First-principles data

r2SCAN+rVV10 run on bare Ru(0001), gain peak (mostly the antisymmetric deformation of CH3 bonded to N) in the infrared difference spectrum (after less before, reacting groups only, field normal to the surface, 20 cm-1 line width) of the step Ta(NMe2)5 → Ta(NMe2)4* + NMe2*, 1.0 nm² cell (remark: not checked against measurements; the product may have lower forms) finished: IR intensity increase ΔI per cell, as one line of the same peak height = 5.5 km/mol
r2SCAN+rVV10 run on otherwise H-passivated (110) surface of Si, gain peak (mostly the antisymmetric deformation of CH3 bonded to Si) in the infrared difference spectrum (after less before, reacting groups only, field normal to the surface, 20 cm-1 line width) of the step SiH3CH3(g) → SiH3* + CH3* (at two bonded surface atoms (bare Si and bare Si)), 1.3 nm² cell (remark: not checked against measurements; the product may have lower forms) finished: IR intensity increase ΔI per cell, as one line of the same peak height = 1.1 km/mol
r2SCAN+rVV10 run on β-Si3N4(0001) with 6.0 NH2 and 6.0 NH per nm², gain peak (mostly the C-N stretch of N bonded to C and Mo) in the infrared difference spectrum (after less before, reacting groups only, field normal to the surface, 20 cm-1 line width) of the step N-H* + Mo(NtBu)2(NMe2)2 → N-Mo(NtBu)2(NMe2)* + HNMe2, 1.5 nm² cell (remark: not checked against measurements; the product may have lower forms) finished: IR intensity increase ΔI per cell, as one line of the same peak height = 54 km/mol
r2SCAN+rVV10 run on a-SiO2 terminated by OH at an areal density of 4.1 nm⁻², gain peak (mostly the antisymmetric deformation of CH3 bonded to Si) in the infrared difference spectrum (after less before, reacting groups only, field normal to the surface, 20 cm-1 line width) of the step O-H* + SiMe3(OMe) → O-SiMe2(OMe)* + CH4, 1.5 nm² cell (remark: not checked against measurements; one small patch, and a learned potential made the glass; the product may have lower forms) finished: IR intensity increase ΔI per cell, as one line of the same peak height = 6.2 km/mol
r2SCAN+rVV10 run on a-HfO2 terminated by OH at an areal density of 6.7 nm⁻², gain peak (mostly the symmetric C-H stretch of CH3 bonded to Si) in the infrared difference spectrum (after less before, reacting groups only, field normal to the surface, 20 cm-1 line width) of the step O-H* + SiMe3(NMe2) → O-SiMe3* + HNMe2, 1.2 nm² cell (remark: not checked against measurements; one small patch, and a learned potential made the glass; the product may have lower forms) finished: IR intensity increase ΔI per cell, as one line of the same peak height = 2.7 km/mol
r2SCAN+rVV10 run on H-covered Ge(001)-2×1, gain peak (mostly the Ge-H stretch of GeH bonded to two Ge) in the infrared difference spectrum (after less before, reacting groups only, field normal to the surface, 20 cm-1 line width) of the step H* + H* → H2(g) (with both atoms from the first of two neighbouring top atoms that aren't dimerised (GeH-H and GeH-H); each site atom also has an outer H), 2.6 nm² cell (remark: not checked against measurements; the product may have lower forms) finished: IR intensity increase ΔI per cell, as one line of the same peak height = 9.8 km/mol